Computed values

DFT-PBE gives Ag₃Cu₅O₄ in P2/m a calculated maximum gap around the Fermi energy of 0.459 eV and a calculated HOMO-LUMO energy gap ΔEHL of 0.459 eV.
DFT-PBEsol predicts that AlBN₂ in Pmc2₁ has a V/N of 8 A^3/atom.